[r2SCAN with HSE06 band edges] rhombohedral yttrium oxide fluoride (No. 166), point defect Mo(Y) (remark: such peaks were too low in GaN): luminescence peak if a centre of charge +2 captures an electron radiatively = 2.62 eV
[scalar-relativistic MP2] an isolated pair of neutral Si and Cu atoms, lowest electronic state found, head-on collision, by centre-of-mass energy (remark: not checked against measurements): turning-point distance for a collision energy of 1 eV = 1.612 Å, turning-point distance for a collision energy of 3 eV = 1.525 Å, turning-point distance for a collision energy of 10 eV = 1.346 Å, turning-point distance for a collision energy of 30 eV = 1.123 Å, turning-point distance for a collision energy of 100 eV = 0.880 Å, turning-point distance for a collision energy of 300 eV = 0.680 Å
[r2SCAN+rVV10] As_N at the 180° domain wall parallel to (11-20) in hexagonal wurtzite AlN, armchair-oriented inversion boundary, net defect charge 0 e, 107 Å² of interface per defect: shortest As bond length at the most stable site at the domain wall = 2.23 Å, Bader charge on As at the lowest-energy domain-wall site = -2.31 e, min. As bond length (preferred domain) = 2.23 Å, Bader charge of As in its preferred domain = -2.31 e
[HSE06-D3(BJ)//r2SCAN+rVV10] NH2/NH-terminated amorphous Si3N4 (4.3 NH2/nm², 4.3 NH/nm²), reaction RuCpEt(CO)2 → Ru(C5H5)Et(CO)* + CO (RuCpEt(CO)2 = dicarbonyl(cyclopentadienyl)(ethyl)ruthenium), supercell area of 1.16 nm² (remark: r2SCAN+rVV10 missed its lab check on barriers; an approximate top, which may be no true saddle; its edge-sharing tetrahedra may be unusually reactive; one patch of a glass that a learned potential made; the slab has a lower form): activation energy from the adsorbed state = 2.24 eV, transition-state energy referenced to the reactants at infinite separation = 1.33 eV